compound  case  theory  remark  shortest bond length Ni-Si [Å]  longest bond length Ni-Si [Å]  bond length Ni-N (to the adsorbate) [Å]
pristine NiSi(010) in the Pnma setting with b as the smallest lattice parameter  surface Ni atom (bonded to 5 Si, and to N of the adsorbate; 1.7 Å below the adsorbate-free surface's top heavy atom) beside reacted NO (split into N (on Ni and Si) and O (on Si)), coverage 0.89 per nm²  r²SCAN+rVV10  the thin slab distorts; the surface is metastable, as it has a lower form; other products may be lower  2.24  2.33  2.24